DFT results

- V_O centre in the near-interface region of the SiO2/4H-SiC(11-20) system, interface 1, depth 2.0 Å into a-SiO2, 2 silicon neighbors: HSE (remark: one site in one model; this method missed its lab check) trap energy E_T − E_V for the +2/0 transition, with E_V of 4H-SiC 0.01 eV, E_CBM − ε(+2/0) in 4H-SiC 3.12 eV, defect level (+2/0) above E_V of a-SiO2 2.38 eV, CTL (+2/0) depth below the a-SiO2 CBM 5.09 eV
- V_O centre in the near-interface region of the Al2O3/4H-SiC(0001) system, 0.5 Å into the amorphous Al2O3 from interface 2, the C face, (000-1), of 4H-SiC against Al2O3, at a site bonded to 1 Al + 1 C: HSE (remark: one site in one model; a metastable level; includes a wider rearrangement of the stack; the carrier is trapped on other atoms nearby; not converged with the cell's size; this method missed its lab check) trap energy E_T − E_V for the 0/-1 transition, with E_V of 4H-SiC 1.95 eV, E_CBM − ε(0/-1) in 4H-SiC 1.19 eV, defect level (0/-1) above E_V of a-Al2O3 4.34 eV, CTL (0/-1) depth below the a-Al2O3 CBM 1.09 eV, trap energy E_T − E_V for the -1/-2 transition, with E_V of 4H-SiC 1.18 eV, E_CBM − ε(-1/-2) in 4H-SiC 1.96 eV